With PBEsol, we obtain for Sr2ScTaO6 [R-3] a min. optical phonon freq. at Γ (imag. as negative) of -37.26 cm^-1, an orientationally averaged electronic relative permittivity ε_r,∞ of 4.723, a polarization-averaged long-wavelength refractive index of 2.173 and a n_e − n_o of -0.022.
With PBEsol, we obtain for AuCuPd4 [P4/mmm, no. 123] a min. optical phonon freq. at Γ (imag. as negative) of 67.48 cm^-1, a phonon-limited basal-plane resistivity at 300 K of 7.500 uOhm cm, a phonon contribution to the c-axis resistivity at 300 K of 8.579 uOhm cm, a total EPC strength λ of 0.218 and a 300 K electron mean free path of 13.81 nm.
With r2SCAN, we obtain for BeCd4SSe4 [Imm2, no. 44] a min. optical phonon freq. at Γ (imag. as negative) of 32.11 cm^-1, an isotropic average of the lattice thermal conductivity tensor at 300 K of 3.066 W/mK and a directionally averaged lattice thermal conductivity at 300 K without isotope scattering of 3.103 W/mK.
Calculations on AsHf2Mg2P3 [Pm, no. 6] (at 1.5 GPa) with MACE-MPA-0 (machine-learned potential) yield a min. optical phonon freq. at Γ (imag. as negative) of 60.32 cm^-1.
With BEEF-vdW, we obtain for anti-CdCl2-type CY2 a min. optical phonon freq. at Γ (imag. as negative) of 127.1 cm^-1.
Calculations on Ti3NiPd2Ge3 [Amm2] (+3% uniaxial strain along [100]) with MACE-MPA-0 (machine-learned potential) yield a min. optical phonon freq. at Γ (imag. as negative) of 83.38 cm^-1.
Calculations on Si7C [Pm] (on the lattice of Ge7C) with PBEsol yield a min. optical phonon freq. at Γ (imag. as negative) of 113.8 cm^-1.
With rVV10, we obtain for HfVS2Se2 [C2/m] a min. optical phonon freq. at Γ (imag. as negative) of 51.04 cm^-1.
Calculations on CTi3 [Cmmm, no. 65] with HSE06 yield a min. optical phonon freq. at Γ (imag. as negative) of 198.4 cm^-1.
Calculations on KS2Sb [P-3m1, no. 164] with PBEsol yield a min. optical phonon freq. at Γ (imag. as negative) of 55.71 cm^-1.
Calculations on O6SnSrW [P312, no. 149] with HSE06 yield a min. optical phonon freq. at Γ (imag. as negative) of 75.17 cm^-1.
With rVV10, we obtain for F4Ge [I-43m, no. 217] (at 2 GPa) a min. optical phonon freq. at Γ (imag. as negative) of 157.5 cm^-1.
Calculations on CoCuP [F-43m, no. 216] with r2SCAN yield a min. optical phonon freq. at Γ (imag. as negative) of 218.7 cm^-1.
Calculations on SSeSi [C2/m, no. 12] (-4.5% biaxial strain in the (001) plane) with HSE06+D3 yield a min. optical phonon freq. at Γ (imag. as negative) of 53.46 cm^-1.
With PBEsol+D3(BJ), we obtain for Al2Mg2Se3Te2 [P-3m1, no. 164] a min. optical phonon freq. at Γ (imag. as negative) of 36.28 cm^-1.
Calculations on AlSeZr [P4/nmm, no. 129] with HSE06 yield a min. optical phonon freq. at Γ (imag. as negative) of 103.8 cm^-1.
Calculations on Sc2Se2Te [R-3m, no. 166] with LDA yield a min. optical phonon freq. at Γ (imag. as negative) of 65.80 cm^-1.
With rev-vdW-DF2, we obtain for S4SnTe [P2/m, no. 10] a min. optical phonon freq. at Γ (imag. as negative) of 63.10 cm^-1.
With LDA, we obtain for CsK2P [Fm-3m, no. 225] a min. optical phonon freq. at Γ (imag. as negative) of 75.41 cm^-1.
With PBEsol, we obtain for VMo2 [C2/m] a min. optical phonon freq. at Γ (imag. as negative) of 188.4 cm^-1.
With PBEsol, we obtain for CoO12Sc6 [R-3, no. 148] a min. optical phonon freq. at Γ (imag. as negative) of 112.6 cm^-1.
Calculations on CaN6 [Fddd, no. 70] with r2SCAN yield a min. optical phonon freq. at Γ (imag. as negative) of 64.07 cm^-1, an orientationally averaged electronic relative permittivity ε_r,∞ of 3.007 and a polarization-averaged long-wavelength refractive index of 1.734.
With PBEsol, we obtain for NbSi2 [Cmcm] a min. optical phonon freq. at Γ (imag. as negative) of 110.9 cm^-1.
With PET-OMAD-S (machine-learned potential), we obtain for Cd4S2SeTe [R3m, no. 160] a min. optical phonon freq. at Γ (imag. as negative) of 24.70 cm^-1.
With PBEsol, we obtain for AsBeLi [P4/nmm, no. 129] (+1.5% biaxial strain in the (100) plane) a min. optical phonon freq. at Γ (imag. as negative) of 112.3 cm^-1, an isotropic average of the lattice thermal conductivity tensor at 300 K of 7.501 W/mK, a phonon thermal conductivity κ_ph in the plane normal to c at 300 K of 9.587 W/mK, a phonon thermal conductivity along the c-axis at 300 K of 3.329 W/mK and a directionally averaged lattice thermal conductivity at 300 K without isotope scattering of 7.516 W/mK.
With HSE06+D3(BJ), we obtain for Cl2OTe [Pca2_1, no. 29] (remark: doubtful: it relaxed to a cell whose proportions differ from the given one's by over 8%) a min. optical phonon freq. at Γ (imag. as negative) of 13.22 cm^-1.
With MACE-MPA-0 (machine-learned potential), we obtain for AsSb3Sc4 [Cmmm, no. 65] a min. optical phonon freq. at Γ (imag. as negative) of 68.50 cm^-1.
Calculations on CuMnPd2 [Fm-3m, no. 225] with MACE-MPA-0 (machine-learned potential) yield a min. optical phonon freq. at Γ (imag. as negative) of 141.7 cm^-1.
Calculations on SSn6Te5 [P-3m1, no. 164] (at 2 GPa) with PET-OMat-S (machine-learned potential) yield a min. optical phonon freq. at Γ (imag. as negative) of 18.19 cm^-1.
With PBEsol, we obtain for HgSeTe4Zn4 [Cm, no. 8] (+0.75% biaxial strain in the (001) plane) a min. optical phonon freq. at Γ (imag. as negative) of 26.85 cm^-1.
Calculations on AlMo [P6_3/mmc, no. 194] with PBEsol yield a min. optical phonon freq. at Γ (imag. as negative) of 99.89 cm^-1.
Calculations on C [Fd-3m, no. 227] (+2.4% biaxial strain in the (110) plane) with PBEsol yield a min. optical phonon freq. at Γ (imag. as negative) of 1220 cm^-1, an isotropic average of the lattice thermal conductivity tensor at 300 K of 1869 W/mK and a directionally averaged lattice thermal conductivity at 300 K without isotope scattering of 2616 W/mK. Experiment gives unstrained C (diamond, Fd-3m) a thermal conductivity of 2000 W/(m K).